1. wurtzite ZnO (space group P6<sub>3</sub>mc), pair made of an Ag-on-Zn substitution and H at an interstitial site, charge +1, spin 1/2, about Cs symmetry, nucleus: Zn with 4 O at 1.94 to 2.01 Å, 3.03 Å from the atom with the most spin, mean of 2 alike: HSE06 (remark: sensitive to the k-mesh; the isotropic part lacks core polarization) smallest-magnitude principal value of the ⁶⁷Zn hyperfine tensor -5.20 MHz, zinc-67 hyperfine interaction along the principal axis of intermediate coupling strength -7.19 MHz, ⁶⁷Zn principal hyperfine coupling constant (largest in magnitude) -8.42 MHz